Calculated properties

HSE12 gives Y2PdGe in #38 a density of states within about 0.2 eV of the Fermi energy of 0.298 states/eV per atom and a Fermi-surface average of vF of 4.761 10⁵ m/s.